First-principles data

r2SCAN+rVV10 gives rhombohedral Y3Se2I2 in R-3m, no. 166 a least plasma energy over polarisations of 0.94 eV, a share of sunlight that a flat surface absorbs of 43 %, a plasmonic quality −ε1/ε2 at 633 nm of 1.69, a reflectance at 633 nm of 71 %, a transmittance of daylight through a film 10 nm thick of 80 % and a contrast of the reflectance between polarisations at 633 nm of 8 points. DFT-r2SCAN gives cubic Li3Mg4Ge4 in P-43m, no. 215 a least plasma energy over polarisations of 3.90 eV, a share of sunlight that a flat surface absorbs of 35 %, a plasmonic quality −ε1/ε2 at 300 nm of 0.32, a reflectance at 300 nm of 50 %, a transmittance of daylight through a film 10 nm thick of 76 % and a contrast of the reflectance between polarisations at 300 nm of 0 points. r2SCAN+rVV10 gives trigonal BaZnI in P-3m1, no. 164 a least plasma energy over polarisations of 0.23 eV, a share of sunlight that a flat surface absorbs of 65 %, a plasmonic quality −ε1/ε2 at 633 nm of 0.00 and a reflectance at 633 nm of 41 %. DFT-r2SCAN gives tetragonal KSrBi2O6 in I-42m, no. 121 a least plasma energy over polarisations of 3.40 eV and a share of sunlight that a flat surface absorbs of 63 %. r2SCAN+rVV10 gives hexagonal SnNbS2 in P63/mmc, no. 194 a least plasma energy over polarisations of 2.09 eV, a share of sunlight that a flat surface absorbs of 50 %, a plasmonic quality −ε1/ε2 at 633 nm of 0.00 and a reflectance at 633 nm of 45 %. DFT-r2SCAN gives YZrN2 in I41/amd a least plasma energy over polarisations of 5.71 eV, a share of sunlight that a flat surface absorbs of 32 %, a plasmonic quality −ε1/ε2 at 633 nm of 3.43, a reflectance at 633 nm of 80 % and a share of daylight that a film 10 nm thick passes of 91 %. DFT-r2SCAN predicts that orthorhombic MoBr2F2 in Cmmm, no. 65 has a least plasma energy over polarisations of 0.64 eV, a share of sunlight that a flat surface absorbs of 82 %, a plasmonic quality −ε1/ε2 at 633 nm of 0.00, a reflectance at 633 nm of 13 % and a transmittance of daylight through a film 10 nm thick of 91 %. r2SCAN+rVV10 gives KBaGe6 in P-6m2 (wavelength: 633, thickness: 10) a least plasma energy over polarisations of 1.92 eV, a ratio of the second-greatest to the greatest of the three principal plasma energies of 0.20, a reflectance at 633 nm of 48 %, a plasmonic quality −ε1/ε2 at 633 nm of 0.00, a lightness L* of 74 and a redness a* of 3. DFT-PBE gives rhombohedral CsHfS2 in R-3m, no. 166 (wavelength: 633, thickness: 10) a least plasma energy over polarisations of 1.09 eV, a reflectance at 633 nm of 16 %, a plasmonic quality −ε1/ε2 at 633 nm of 0.00, a lightness L* of 39, a redness a* of 23 and a yellowness b* of -26. DFT-r2SCAN predicts that BaMgPt in Pnma (wavelength: 633, thickness: 10) has a least plasma energy over polarisations of 2.95 eV, a reflectance at 633 nm of 58 %, a plasmonic quality −ε1/ε2 at 633 nm of 0.47, a lightness L* of 76, a redness a* of 0.00 and a yellowness b* of 18. DFT-PBEsol predicts that cubic InWO3 in Pm-3m, no. 221 (wavelength: 633, thickness: 200) has a least plasma energy over polarisations of 5.16 eV, a ratio of the second-greatest to the greatest of the three principal plasma energies of 1, a reflectance at 633 nm of 34 %, a plasmonic quality −ε1/ε2 at 633 nm of 0.00, a lightness L* of 59 and a redness a* of 7. DFT-r2SCAN gives tetragonal K3Cd16 in P4/nnc, no. 126 (wavelength: 800, thickness: 10) a least plasma energy over polarisations of 5.35 eV, a ratio of the second-greatest to the greatest of the three principal plasma energies of 0.81, a reflectance at 800 nm of 64 %, a plasmonic quality −ε1/ε2 at 800 nm of 0.19, a lightness L* of 86 and a redness a* of -3.